Calculated properties

HfSbTe₄ (C2/m), 2D slab, 2L by r2SCAN+D3(BJ) => work function 5.30 eV
BiSn₂Sr₂(110) (Cmmm), 13.1 Å thin film by PBEsol => surface energy 0.58 J/m2
La2Pd3InSi4 (P-4m2), neutral Pd-on-La antisite, 30-atom cell by r2SCAN+SOC => density of states within about 0.4 eV of the Fermi level 0.353 states/eV per atom
AuNTi₃ (Cmcm), C atom occupying a N lattice site (CN), 1 of 6 replaced by PBEsol+DMFT => largest lasting moment of a d shell in the paramagnet 0.128 μB, largest instantaneous moment of a d shell 1.604 μB
Cr₃Mn₃O₈ (C2/m) by vdW-DF-C09 (remark: not the ground state; doubtful: the moment doesn't fit the electron count, so bands are partly filled on this k-mesh) => largest spin moment on one atom 4.475 μB
Ca₅Ir₃O₁₂ (P6̄2m), Sn atom occupying an Ir lattice site (SnIr), 1 of 6 replaced by PBEsol => substitution energy -2.27 eV
AgC₂N₂H₄S (P1̄), Zn atom occupying an Ag lattice site (ZnAg), 1 of 6 replaced by HISS => computed widest gap near the Fermi level 2.790 eV, computed gap between filled and empty levels 1.507 eV, net spin moment of the cell 1 μB, largest spin moment on one atom 0.112 μB
In2SiS2Se (P-1), sheet, 1 layer by r2SCAN+rVV10 => electron affinity 2.94 eV
Al₂CaPt(112̄0) (R3m), 4.3 Å thin film by PBEsol => surface energy 1.19 J/m2
PbSn5Se6 (C2/m), (010) surface, 19.0 Å film by r²SCAN => work function 4.32 eV
full-Heusler AlCo₂Mn, Zn atom occupying a Mn lattice site (ZnMn), 1 of 8 replaced by PBEsol+DMFT => largest lasting moment of a d shell in the paramagnet 3.249 μB, largest instantaneous moment of a d shell 3.471 μB
TaWMo2Se8 (Imm2), Ga substituting for Mo, 1 in 4 by rVV10 => substitution energy 3.36 eV
Mn₂O₆SbV(010) (P2₁/c), 5.4 Å thin film by PBEsol (remark: not the ground state) => surface energy 0.08 J/m2
AlGa₆N₃P₄ (R3m), neutral Al-on-Ga antisite (AlGa) (site 2 of 6), 42-atom host supercell, chemical potentials taken from the elemental phases by PET-OMAD-S+D3(BJ) (machine-learned potential) => formation energy -0.20 eV
GaY₃Zn₂ (P4/mmm) by OFR2 => density of states within about 0.4 eV of the Fermi level 0.737 states/eV per atom
Co₂GeMn₂Si(112̄0) (P6̄m2), 6.0 Å thin film by r²SCAN => net magnetic moment 1.45 μB/atom
ordered GaTe₀.₅S₀.₅ (C2/m), 2D slab, 2L by rVV10 => hole mass (harmonic mean over directions) 1.817 m_e
AgCu (R-3m), Cd substituting for Cu, 1 in 16 by PBEsol => density of states within about 0.4 eV of the Fermi level 0.303 states/eV per atom
NiPtZn₃(001) (C2/c), 4.3 Å thin film by r2SCAN+rVV10 (remark: doubtful: it includes the strain energy of another functional's geometry) => surface energy 1.59 J/m2
AsGe₅La₈ (I4̄), neutral As-on-Ge antisite (AsGe) (site 1 of 2), supercell of 28 atoms by r²SCAN => density of states within about 0.4 eV of the Fermi level 0.677 states/eV per atom
Fe₂Ge, (101̄0) surface slab, approx. thickness 11 Å, Ni instead of the outermost Fe by HSE06 (remark: doubtful) => work function 4.67 eV
HfCoNiZn (F-43m) by r²SCAN => volume 13.4 Å³/atom
Sr2Hf3O8 (C2/m), S substituting for O (site 2 of 3), 1 in 16 by HSE06 => computed widest gap near the Fermi level 5.150 eV, computed gap between filled and empty levels 5.150 eV
AlGa₂Sb₃(100) (Cmc2₁), 6.5 Å thin film by MACE-MPA-0 (machine-learned potential) => surface energy 0.37 J/m2
BaSrSi (F-43m), neutral Si vacancy, 24-atom cell by B3PW91 => net spin moment of the cell 2 μB, largest spin moment on one atom 0.021 μB
AuC₂K (P4/mmm), neutral Au self-interstitial (Auᵢ), supercell of 32 atoms by PBEsol => largest shift of a host atom 1.075 Å
Al₄CdSSb₄ (R3m) by mBEEF => mean electron effective mass 0.18 m_e
Al₂RhTa(110) (P4/mmm), 8.3 Å thin film by PBEsol => work function 4.45 eV
Hf₂MnRh (P4/mmm) by PBEsol+SOC => density of states within about 0.2 eV of the Fermi level 0.266 states/eV per atom
Ag₂GeTe₃(010) (Cmc2₁), 7.6 Å thin film by r²SCAN => ionization energy 5.30 eV
ordered InP₀.₇₅Sb₀.₂₅ (Pmm2), Fe atom occupying an In lattice site (FeIn) (next to 2 P and 2 Sb), 1 of 16 replaced by MS1 => net spin moment of the cell 3 μB, largest spin moment on one atom 2.858 μB
Cl₃CrCs₂I₃In (Fmm2) by HISS => net magnetic moment 0.30 μB/atom